Simulation summary

Task: estimate the r2SCAN ΔSCF result for an O atom (neighbours Ga at 1.83 Å (which has 4 O), Zn at 2.01 Å (4 O), Zn at 2.05 Å (5 O), Zn at 2.30 Å (5 O)) in amorphous InGaZnO4 (cooled at 3 K/ps) (defect-free, quenched sample 8) (remark: not checked against measurements; a learned potential made the glass).
Answer: core-level O 1s binding-energy shift (relative to its element's mean in the defect-free film) -0.25 eV